First-principles data

At the GGA-PBEsol level, Cr2 P4 Ta1 W1 [Amm2] (at 9 GPa) shows a theoretical band gap of 0.0 eV.
At the GGA-PBEsol level, Mg2 Sb1 [Fm-3m] shows a theoretical band gap of 0.0 eV.